* ferroelectric Pca2_1 Hf<sub>0.5</sub>Zr<sub>0.5</sub>O<sub>2</sub>(001) film sandwiched between Ti-terminated TiN(111) electrodes under short-circuit conditions, 8 cation planes thick, ordered alloy, rock-salt TiN strained to fit the film, abrupt single-domain model, polarization counted from cubic fluorite, with Pt in place of the metal of the electrode's first plane at its top interface, polarized toward the top interface, at the interface that the polarization points away from: r2SCAN+rVV10 (remark: not checked against measurements; an electrode reconstructed) density of atomic contacts across the interface between film-side O and electrode-side Ti 22.7 per nm², shortest distance from a film oxygen atom to an electrode titanium atom 2.06 Å, mean separation of film O and electrode Ti atoms in contact across the interface 2.15 Å, density of atomic contacts across the interface between film-side Zr and electrode-side Ti 12.6 per nm², shortest distance from a film zirconium atom to an electrode titanium atom 2.97 Å, mean separation of film Zr and electrode Ti atoms in contact across the interface 3.45 Å